Simulation summary

## HfMoCN [P3m1], (112̄0) surface, slab thickness = 8.8 Å
LDA results
density of states within about 0.2 eV of the Fermi level: 0.575 states/eV per atom

## IrPd₂NiGe₂ [P4̄m2], (001) surface, slab thickness = 12.7 Å
GGA-PBEsol results
density of states within about 0.2 eV of the Fermi level: 0.479 states/eV per atom

## Au₂Na [Fd3̄m]
GGA-PBE results
lattice constant a: 7.936 Å
measured: a = 7.81 Å (Cu2Mg type (C15))

## W₂Mo₂GeSi₇ [Pm], neutral Si monovacancy (VSi) (site 1 of 7), 24-site supercell
GGA-PBEsol results
density of states within about 0.4 eV of the Fermi level: 0.380 states/eV per atom

## LaNO₄ [I4₁/amd], (110) surface, slab thickness = 10.0 Å
PBE0@PBE results
computed band gap: 6.06 eV

## YSb (yttrium monoantimonide) [F4̄3m], Ca substitutional on Y (CaY), 1-in-16 replacement
r²SCAN results
substitution energy: 1.23 eV

## Hf₇ZrC₈ [P4/mmm], neutral C monovacancy (VC) (site 3 of 4), 32-site supercell
GGA-PBE results
density of states within about 0.4 eV of the Fermi level: 0.191 states/eV per atom

## TiSiC₂ [P6₃mc], (101̄0) surface, slab thickness = 14.0 Å
GGA-PBE results
mean distance to the nearest neighbour: 1.910 Å
distance between the film's outermost nuclei: 13.28 Å
shortest distance between two atoms: 1.789 Å

## YTaO4 [P21], N substituting for O (next to 3 O, 2 Ta and 2 Y), 1 in 16
optB86b-vdW results
net spin moment of the cell: 0.999 μB
largest spin moment on one atom: 0.439 μB

## HfZrCN [P3m1]
GGA-PBE results
density of states within about 0.2 eV of the Fermi level: 0.317 states/eV per atom
mean Fermi velocity: 5.078 10⁵ m/s
shear modulus (Hill average): 144.2 GPa
Young's modulus (Hill average): 359.2 GPa
elastic constant C11: 456.3 GPa
elastic constant C12: 147.9 GPa

## Cd₂SeTe [R3m], neutral Cd-on-Te antisite (CdTe) (site 2 of 2), relative to the pure elements, supercell of 32 atoms
MACE-MPA-0+D3(BJ) (machine-learned potential) results
formation energy: 2.36 eV

## HfZrVSe₆ [P3m1], 2D form, layer count 2
LDA results
net magnetic moment: 0.20 μB per atom